Computed values

amorphous HfO2 on amorphous SiO2, Hf atom (bonded to 8 O at 2.03 to 2.80 Å; bonded to the added O; 2.1 Å into the amorphous HfO2 from the interface) at interstitial O (charge -2; 2.8 Å into the amorphous HfO2 from the interface) in a stack by HSE06 ΔSCF (remark: atoms' shifts narrowly missed their lab check; one small model of the interface; includes a wider rearrangement of the stack; atoms move off their sites; the frozen core made Hf's shifts 21% too large in test molecules) -> ΔE_B(Hf 4f) relative to the same atom in the defect-free system -0.89 eV
o-phase Hf0.5Zr0.5O2(100) on an amorphous SiO2 layer, Hf atom (bonded to 6 O at 2.03 to 2.58 Å and 1 N at 2.14 Å; bonded to the added N; 0.8 Å into the orthorhombic Hf0.5Zr0.5O2 from the interface) at an O vacancy with added N (charge +1; 0.6 Å into the orthorhombic Hf0.5Zr0.5O2 from the interface) in a stack by PBEsol ΔSCF on HSE06 geometries (remark: atoms' shifts narrowly missed their lab check; one small model of the interface; the alloy is an ordered stand-in; includes a wider rearrangement of the stack; the frozen core made Hf's shifts 21% too large in test molecules) -> Hf 4f CLS referenced to the mean line inside the orthorhombic Hf0.5Zr0.5O2 without the defect 0.22 eV, initial-state part of the Hf 4f CLS referenced to the defect-free o-Hf0.5Zr0.5O2 mean line 0.19 eV, final-state relaxation contribution to the Hf 4f binding energy shift relative to the average for atoms inside pristine orthorhombic Hf0.5Zr0.5O2 0.03 eV
HfZrO4 [Pc], Al on Hf's site next to F on O's site, polar orthorhombic phase, Hf and Zr in alternate (001) planes, charge -2, on the O site with 2 Hf at 2.04 to 2.13 Å and 1 Zr at 2.17 Å, atom: Hf with 6 O at 2.01 to 2.25 Å and 1 F at 2.37 Å, 2.4 Å from the defect by r2SCAN ΔSCF (remark: such values missed their lab check, which had only other elements; the frozen core may make Hf's shifts 10 to 20% too large; less sure, as charge may have moved towards the hole) -> Hf 4f core-level shift relative to the perfect crystal -0.41 eV, ΔE_B(Hf 4f) due to final-state effects (vs. the pristine host) -0.40 eV